Calculated properties

ordered In0.5Ga0.5Te0.5Se0.25S0.25, nanosheet by HSE06 (remark: doubtful: it includes the strain energy of another functional's geometry) => mixing energy relative to isostructural In4Te2SeS and Ga4Te2SeS sheets 9.275 meV atom⁻¹